{"formula": "cubic RbCl(100) contacted by fcc Au(100)", "xc": "r2SCAN+rVV10 with HSE06 band edges", "remark": "this method failed a lab check: a barrier's change between two metals on one substrate", "electron barrier [eV]": 3.12, "hole barrier [eV]": 3.17}
{"formula": "β-Mo₂N(001) on a cubic SrS(100) substrate", "xc": "r2SCAN+rVV10", "remark": "this method failed a lab check: work of separation", "work of separation [J/m²]": 1.07}
{"formula": "zirconium titanium iron antimonide ZrTi₃Fe₄Sb₄", "sg": "P4̄3m", "xc": "DFT-r2SCAN", "calculated band gap [eV]": 0.00}
{"formula": "rhombohedral Te₄O₉(0001) covered by hexagonal PbI₂(0001) [4H polytype]", "xc": "r2SCAN+rVV10 with HSE06 band edges", "valence offset (film less substrate) [eV]": 0.950, "conduction offset (film less substrate) [eV]": -0.472}
{"formula": "rutile IrO₂(100) on an orthorhombic MgGeN₂(010) substrate", "xc": "r2SCAN+rVV10", "shortest distance across [Å]": 1.78, "interface dipole [eV]": 1.43}
{"formula": "fcc Al(100) on a rhombohedral ZrCl₂(0001) substrate, coincidence cell 2", "xc": "r2SCAN+rVV10", "remark": "this method failed a lab check: work of separation", "work of separation [J/m²]": 0.269}
{"formula": "R-3c Ni3C(01-12) on F-43m BAs(110)", "xc": "r2SCAN+rVV10", "shortest distance across [Å]": 1.94, "interface dipole [eV]": -0.404}
{"formula": "SiO₂(101) (P4₁2₁2) on an orthorhombic As₂O₅(101) substrate", "xc": "r2SCAN+rVV10", "work of separation [J/m²]": 1.72, "shortest distance across [Å]": 1.68, "interface dipole [eV]": 0.953}